First-principles data

With r2SCAN, we obtain for a neutral missing indium atom in In₂MgTe₄ in I-4 a change in total supercell magnetisation on introducing a vacancy of 1 μB. With r2SCAN, we obtain for a neutral Ca vacancy in CaAg2Al3 in P6/mmm a change in total supercell magnetisation on introducing a vacancy of 0.00 μB. With r2SCAN+rVV10, we obtain for a neutral missing cadmium atom in ordered CdTe₀.₂₅S₀.₇₅ in I-42m a change in total supercell magnetisation on introducing a vacancy of 0.00 μB. Calculations on a neutral missing selenium atom in SnCaSe₂ in R-3m with r2SCAN yield a change in total supercell magnetisation on introducing a vacancy of 0.00 μB. Calculations on a neutral missing manganese atom in InPt₅Mn in P4/mmm with r2SCAN yield a change in total supercell magnetisation on introducing a vacancy of -3.95 μB. With HSE06, we obtain for a neutral missing oxygen atom in Ga₂GeO₅ in Pnnm a change in total supercell magnetisation on introducing a vacancy of 0.00 μB. With r2SCAN, we obtain for a neutral missing tantalum atom in VTaI₆ in R3 a change in total supercell magnetisation on introducing a vacancy of -5 μB. Calculations on a neutral Zn vacancy in Y6Pd2Zn in Immm with PBEsol yield a change in total supercell magnetisation on introducing a vacancy of 0.00 μB. With r2SCAN+rVV10, we obtain for a neutral Te vacancy in Ga2SiTe in P-3m1 a change in total supercell magnetisation on introducing a vacancy of 0.00 μB. With r2SCAN, we obtain for a neutral missing silver atom in SnAg₂BaS₄ in I222 a change in total supercell magnetisation on introducing a vacancy of 0.00 μB. With r2SCAN, we obtain for a neutral missing nitrogen atom in HfY₄N₄ in R-3m a change in total supercell magnetisation on introducing a vacancy of 0.00 μB. With r2SCAN, we obtain for a neutral N vacancy in Hf2GeN in P63/mmc a change in total supercell magnetisation on introducing a vacancy of 0.00 μB. Calculations on a neutral O vacancy in Ca2PdO3 in Immm with r2SCAN yield a change in total supercell magnetisation on introducing a vacancy of 0.00 μB. With r2SCAN+rVV10, we obtain for a neutral missing selenium atom in BiTbSe₃ in Pnma (remark: 4f moments left out) a change in total supercell magnetisation on introducing a vacancy of 0.00 μB. With r2SCAN, we obtain for a neutral O vacancy in Ca2RhIrO6 in P21/c a change in total supercell magnetisation on introducing a vacancy of 0.00 μB. Calculations on a neutral missing cadmium atom in ordered Hg₀.₂Cd₀.₈Te in I-4 with r2SCAN+rVV10 yield a change in total supercell magnetisation on introducing a vacancy of 0.00 μB. Calculations on a neutral missing silicon atom in Tl₄SiS₄ in Cc with r2SCAN yield a change in total supercell magnetisation on introducing a vacancy of 0.00 μB. With r2SCAN, we obtain for a neutral missing selenium atom in KAsSe₂ in Cc a change in total supercell magnetisation on introducing a vacancy of 0.00 μB. With r2SCAN, we obtain for a neutral O vacancy in Sr2NiTaO6 in I4/m a change in total supercell magnetisation on introducing a vacancy of 2 μB. Calculations on a neutral Se vacancy in Zn2SeS in P-4m2 with HSE06 yield a change in total supercell magnetisation on introducing a vacancy of 0.00 μB. Calculations on a neutral missing gallium atom in Ga₇Au₁₂La₂ in P-6 with r2SCAN yield a change in total supercell magnetisation on introducing a vacancy of 0.00 μB. Calculations on a neutral C vacancy in Nb10C7 in C2/m with r2SCAN yield a change in total supercell magnetisation on introducing a vacancy of 0.00 μB. With r2SCAN+rVV10, we obtain for a neutral missing selenium atom in Pt₂TlSe₃ in P-3m1 a change in total supercell magnetisation on introducing a vacancy of 0.00 μB. With r2SCAN, we obtain for a neutral Se vacancy in LiAlGeSe4 in I-4 a change in total supercell magnetisation on introducing a vacancy of 0.00 μB.